DFT results

## a-HfO2 with a surface OH coverage of 6.7 per nm², HfCl4 adsorbed on a full inhibitor layer of dichlorodimethylsilane (bound by SiMe2Cl2 + H* → SiC2H6Cl* + HCl; 3.3 per nm²), less one molecule per cell,, 1.19 nm² surface unit cell, gas-phase pressure of 10 Pa
transition-state theory on optB88-vdW//r2SCAN+rVV10 results
remark: not checked against measurements; one patch of a glass that a learned potential made; with estimated vibrations
log10 of the equilibrium fractional coverage by the intact molecule, ignoring reactions (250 °C): -3.4